{"compound": "ordered HgSe0.5Te0.5", "space_group": "I-42d, No. 122", "system": "S_Te center, 1/8 substitution", "method": "PBEsol", "calculated energy separation between the highest filled and lowest empty states [eV]": 0.000}
{"compound": "Ga2B5N6As", "space_group": "Cm, No. 8", "system": "Cd_Ga center (3-fold site), 1/6 substitution", "method": "BEEF-vdW", "remark": "doubtful: a missing or small moment may come from starting with too little spin, or none", "calculated energy separation between the highest filled and lowest empty states [eV]": 0.000}